Formula; Case; Method; Remark; Result
Hf0.5Zr0.5O2 (polar orthorhombic, No. 29) doped with Mg and Ta on 3.12% and 6.25% of the cation sites respectively; 0 GPa, Zr15Hf14Ta2MgO64 quasirandom supercell, single configuration, single domain, 1-axis on the long axis, 3-axis on the polarization vector as defined from cubic fluorite; PBEsol; not checked against measurements; "piezoelectric constant e33 -1.44 C/m²; piezoelectric constant e31 -1.68 C/m²; piezoelectric constant e32 -1.59 C/m²; piezoelectric constant e15 -0.25 C/m²; piezoelectric constant e24 0.74 C/m²"
HfO2 (polar orthorhombic, No. 29) doped with Mg and W on 3.12% and 3.12% of the cation sites respectively; 0 GPa, Hf30MgWO64 quasirandom supercell, single configuration, single domain, 1-axis on the long axis, 3-axis on the polarization vector as defined from cubic fluorite; PBEsol; not checked against measurements; "piezoelectric constant e33 -1.36 C/m²; piezoelectric constant e31 -1.85 C/m²; piezoelectric constant e32 -1.44 C/m²; piezoelectric constant e15 -0.28 C/m²; piezoelectric constant e24 0.67 C/m²"
anion-doped polar o-Hf0.5Zr0.5O2 with 3.12% of the anion sites occupied by C and 3.12% of the O sites vacant as charge compensation; 0 GPa, Hf16Zr16C2O60 quasirandom supercell, single configuration, single domain, 1-axis on the long axis, 3-axis on the polarization vector as defined from cubic fluorite; r²SCAN; not checked against measurements; "piezoelectric constant e33 -0.70 C/m²; piezoelectric constant e31 -1.16 C/m²; piezoelectric constant e32 -1.13 C/m²; piezoelectric constant e15 -0.09 C/m²; piezoelectric constant e24 0.83 C/m²"
HfO2 (polar orthorhombic, No. 29) doped with Sc and Mo on 6.25% and 3.12% of the cation sites respectively; 0 GPa, Hf29Sc2MoO64 quasirandom supercell, single configuration, single domain, 1-axis on the long axis, 3-axis on the polarization vector as defined from cubic fluorite; PBEsol; not checked against measurements; "piezoelectric constant e33 -1.44 C/m²; piezoelectric constant e31 -1.96 C/m²; piezoelectric constant e32 -1.59 C/m²; piezoelectric constant e15 -0.30 C/m²; piezoelectric constant e24 0.70 C/m²"
ZnO (wurtzite), Na content 16.7% and In content 16.7% of cation sites; zero pressure, one Zn32Na8In8O48 SQS, single-domain state; r2SCAN+rVV10; "not checked against measurements; the gap is narrow, which makes responses unsure"; "piezoelectric constant e33 1.73 C/m²; piezoelectric constant e31 -0.66 C/m²; piezoelectric constant e15 -0.56 C/m²; piezoelectric constant e31,f of a clamped film -1.88 C/m²"
wurtzite polymorph of Zn0.67Mg0.33O with S substituting for 8.33 of every 100 anions; zero pressure, one Zn32Mg16O44S4 SQS, single-domain state; r2SCAN+rVV10; not checked against measurements; "piezoelectric constant e33 1.37 C/m²; piezoelectric constant e31 -0.60 C/m²; piezoelectric constant e15 -0.46 C/m²; piezoelectric constant e31,f of a clamped film -1.32 C/m²"
AlN (wurtzite), Ca content 25% and Sn content 25% of cation sites; zero pressure, one Al24Ca12Sn12N48 SQS, single-domain state; r2SCAN+rVV10; not checked against measurements; "piezoelectric constant e33 1.62 C/m²; piezoelectric constant e31 -0.63 C/m²; piezoelectric constant e15 -0.39 C/m²; piezoelectric constant e31,f of a clamped film -1.38 C/m²"
wurtzite AlN co-doped with 25% Mg and 25% Zr on the cation sublattice, with the dopants restricted to every other basal plane; unstrained single-domain Al24Mg12Zr12N48 supercell; PBEsol; not checked against measurements; "piezoelectric constant e33 2.22 C/m²; piezoelectric constant e31 -0.55 C/m²; piezoelectric constant e15 -0.42 C/m²; piezoelectric constant e31,f of a clamped film -2.00 C/m²"